Simulation summary

crystal	space group	functional	remark	energy relative to the composition-weighted average of ZnAl2Se4 and ZnAl2S4 in their P-42m forms [meV atom⁻¹]
ZnAl2Se2S2	P2, monoclinic	DFT-HSE06	doubtful: it includes the strain energy of another functional's geometry	5.134